Calculations on a Ti adatom on W(110) with DFT (PBEsol) (remark: the same calculation in r2SCAN+rVV10 missed its lab check on metal adatoms) yield an adsorption energy relative to the free atom (negative = bound) of -5.925 eV.

With RPBE, we obtain for a Si adatom on Cu(111) (remark: not checked against measurements) an adsorption energy relative to the free atom (negative = bound) of -3.463 eV.

Calculations on a single W adatom on Ru(0001) under 1.5% of biaxial compression with DFT (PBEsol) (remark: the same calculation in r2SCAN+rVV10 missed its lab check on metal adatoms) yield an adsorption energy relative to the free atom (negative = bound) of -7.513 eV.

With r²SCAN+rVV10, we obtain for a single Ru adatom on Mo(110) with Au in a quarter of its top layer (remark: this method missed its lab check on metal adatoms; the added element's arrangement is assumed) an adsorption energy relative to the free atom (negative = bound) of -6.104 eV.